trigonal KLi₃Bi (P3̄m1, No. 164)
functional: DFT (PBE)
enthalpy of formation: -0.4 eV atom⁻¹

cubic MnPd₃N (Pm3̄m, No. 221)
functional: DFT (PBE)
enthalpy of formation: 0.2 eV atom⁻¹

NiMnF4 (P21212)
functional: r2SCAN+U
enthalpy of formation: -2.6 eV atom⁻¹

tetragonal RbAg₂BaTe₄ (I4mm, No. 107)
functional: DFT (r2SCAN)
enthalpy of formation: -0.9 eV atom⁻¹

Ba3N2 (R-3c)
functional: DFT (r2SCAN)
enthalpy of formation: -0.5 eV atom⁻¹
measured: Ba3N2 (phase not stated): formation enthalpy -86.9 kcal/mol (298 K)

monoclinic Li₃Sr₂CrN₄ (C2/c, No. 15)
functional: DFT (r2SCAN)
enthalpy of formation: -0.9 eV atom⁻¹

Al2VO3(OH)3 (Pnma)
functional: r2SCAN+U+rVV10
enthalpy of formation: -2.4 eV atom⁻¹

trigonal NeTl₂Ca₃O₄ (P3̄m1, No. 164)
functional: DFT (r2SCAN)
enthalpy of formation: -2.1 eV atom⁻¹